{"formula": "AgCuPS4", "sg": "I-4, No. 82", "case": "+1.5% (001) biaxial strain, out-of-plane dimension fixed", "xc": "r²SCAN", "strain-induced change in total energy [meV/atom]": 2.583, "⟨σ∥⟩ (tension positive) [GPa]": 1.379}
{"formula": "coesite (O2Si)", "case": "(010) biaxial strain, ε = +1.6%", "xc": "PET-MAD-S 1.6 (machine-learned potential)", "strain-induced change in total energy [meV/atom]": 4.221, "⟨σ∥⟩ (tension positive) [GPa]": 3.692}
{"formula": "MnMoVW", "sg": "P4_2/mmc, No. 131", "case": "uniaxial strain ε = +0.5% along [001]", "xc": "MACE-MPA-0 (machine-learned potential)", "strain-induced change in total energy [meV/atom]": 0.379, "applied uniaxial stress (σ > 0 for tension) [GPa]": 1.694}
{"formula": "Li2PbS2Se2Sn", "sg": "P2, No. 3", "case": "(001) biaxial strain, ε = -1.5%", "xc": "PBEsol", "strain-induced change in total energy [meV/atom]": 1.674, "⟨σ∥⟩ (tension positive) [GPa]": -0.717}
{"formula": "RbSc5Te8", "sg": "C2/m, No. 12", "case": "uniaxial strain ε = +2% along [100]", "xc": "r²SCAN", "strain-induced change in total energy [meV/atom]": 1.729, "applied uniaxial stress (σ > 0 for tension) [GPa]": 0.894}
{"formula": "Al8Au", "sg": "I4/mmm, No. 139", "case": "(100) biaxial strain, ε = -0.75%", "xc": "EAM (force field)", "strain-induced change in total energy [meV/atom]": 0.653, "⟨σ∥⟩ (tension positive) [GPa]": -0.851}
{"formula": "MnCo2Ge", "sg": "Fm-3m", "case": "-1% biaxial strain in the (111) plane", "xc": "SevenNet-0 (machine-learned potential)", "strain-induced change in total energy [meV/atom]": 1.489, "⟨σ∥⟩ (tension positive) [GPa]": -2.104}
{"formula": "GaSSeTl", "sg": "P3m1, No. 156", "case": "under uniaxial strain of +2.25% in the [1-100] direction, other dimensions fixed", "xc": "r2SCAN+D3(BJ)", "strain-induced change in total energy [meV/atom]": 2.986, "applied uniaxial stress (σ > 0 for tension) [GPa]": 1.727}
{"formula": "HgPb2Sn3Te6", "sg": "C2/m, No. 12", "case": "uniaxial strain ε = -0.8% along [010]", "xc": "r²SCAN", "remark": "doubtful", "strain-induced change in total energy [meV/atom]": 0.385}
{"formula": "Hf3PtS2Se6", "sg": "P2/m, No. 10", "case": "under uniaxial strain of +1% in the [010] direction, other dimensions fixed", "xc": "PET-OMat-S+D3(BJ) (machine-learned potential)", "strain-induced change in total energy [meV/atom]": 0.905, "applied uniaxial stress (σ > 0 for tension) [GPa]": 1.266}
{"formula": "SZn", "sg": "P3m1, No. 156", "case": "(10-10) biaxial strain, ε = +1%", "xc": "Stillinger-Weber (force field)", "strain-induced change in total energy [meV/atom]": 1.136, "⟨σ∥⟩ (tension positive) [GPa]": 0.931}
{"formula": "anticotunnite Li2O", "case": "under uniaxial strain of +1.5% in the [001] direction, other dimensions fixed", "xc": "PET-MAD-S 1.6+D3(BJ) (machine-learned potential)", "strain-induced change in total energy [meV/atom]": 0.865, "applied uniaxial stress (σ > 0 for tension) [GPa]": 2.445}
{"formula": "C7H4Cl2O", "sg": "P2_1, No. 4", "case": "(001) biaxial strain, ε = -1.5%", "xc": "rVV10", "strain-induced change in total energy [meV/atom]": 0.228, "⟨σ∥⟩ (tension positive) [GPa]": -0.242}
{"formula": "Hf6Pb2Rh", "sg": "P-62m, No. 189", "case": "under uniaxial strain of +2% in the [0001] direction, other dimensions fixed", "xc": "PBEsol", "remark": "doubtful", "strain-induced change in total energy [meV/atom]": 3.935}
{"formula": "Zr4HfSiN2", "sg": "P-6m2", "case": "+2.4% biaxial strain in the (0001) plane, other dimensions held", "xc": "MACE-MPA-0 (machine-learned potential)", "strain-induced change in total energy [meV/atom]": 19.72, "⟨σ∥⟩ (tension positive) [GPa]": 7.661}
{"formula": "Al3Sc2In2N7", "sg": "I4/mmm", "case": "-0.75% biaxial strain in the (001) plane", "xc": "PET-OMAD-S (machine-learned potential)", "strain-induced change in total energy [meV/atom]": 1.417, "⟨σ∥⟩ (tension positive) [GPa]": -2.936}